Calculated properties

| Formula | Theory | Remark | Film's out-of-plane static permittivity |
|---|---|---|---|
| orthorhombic LaLuO₃ (100)/cubic VN (100) | r2SCAN+rVV10 | this method missed its lab check | 25.5 |
| a-GeO₂/Ge (100), slab 2 of 3 | r2SCAN+rVV10 | not checked against measurements | 5.68 |
| hexagonal BN (0001)/cubic Pd (111) | r2SCAN+rVV10 | this method missed its lab check | 3.25 |
| Pnma YScO3(110) on monolayer MoS2 | r2SCAN+rVV10 | this method missed its lab check | 24.2 |
| P4/nmm LaOF(100) on Im-3m Ta(110) | r2SCAN+rVV10 | this method missed its lab check | 15.0 |
| Aea2 Si2CN4(100) on Pm-3m NiAl(110) | r2SCAN+rVV10 | this method missed its lab check | 5.12 |
| cubic CaF₂ (111)/hexagonal Ti (0001) | r2SCAN+rVV10 | this method missed its lab check | 6.90 |
| tetragonal MgF₂ (100)/hexagonal Ti (10-10) | r2SCAN+rVV10 | this method missed its lab check | 5.37 |
| orthorhombic Si₂CN₄ (100)/cubic Pd (111) | r2SCAN+rVV10 | this method missed its lab check | 5.12 |
| rhombohedral LaAlO₃ (10-14) (distorted by relaxation)/tetragonal IrO₂ (100) | r2SCAN+rVV10 | this method missed its lab check | 25.1 |
| rhombohedral AlF₃ (01-12)/cubic Ni (100) | r2SCAN+rVV10 | this method missed its lab check | 4.87 |
| trigonal La₂O₃ (0001)/tetragonal Mo₂N (101) | r2SCAN+rVV10 | this method missed its lab check | 25.2 |
| tetragonal MgF₂ (101)/tetragonal MoO₂ (100) | r2SCAN+rVV10 | this method missed its lab check | 4.81 |
| Pnma YF3(010) on I4/mmm WSi2(101) | r2SCAN+rVV10 | this method missed its lab check | 8.95 |
| Pnma LaLuO3(001) on Pm-3m RuAl(110) | r2SCAN+rVV10 | this method missed its lab check | 29.5 |
| orthorhombic ZrO₂ (210)/tetragonal Mo₂N (101), which rearranged | r2SCAN+rVV10 | this method missed its lab check | 22.6 |
| monoclinic La₂Si₂O₇ (001)/cubic Pt (100) | r2SCAN+rVV10 | this method missed its lab check | 10.8 |
| hexagonal BeO (10-10)/cubic RuAl (100) | r2SCAN+rVV10 | this method missed its lab check | 6.70 |
| orthorhombic ScAlN₂ (110)/cubic Cu (110) | r2SCAN+rVV10 | this method missed its lab check | 10.3 |
| rhombohedral AlF₃ (01-12)/cubic TiC (100) | r2SCAN+rVV10 | this method missed its lab check | 4.86 |
| cubic La₂Zr₂O₇ (110)/cubic Ir (110) | r2SCAN+rVV10 | this method missed its lab check | 27.9 |
| monoclinic Al₂O₃ (100)/hexagonal WC (10-10) | r2SCAN+rVV10 | this method missed its lab check | 8.11 |
| orthorhombic ZrO₂ (100)/cubic Nb (100) | r2SCAN+rVV10 | this method missed its lab check | 20.9 |
| tetragonal TeO₂ (110)/cubic CoSi₂ (111), which rearranged | r2SCAN+rVV10 | this method missed its lab check | 21.4 |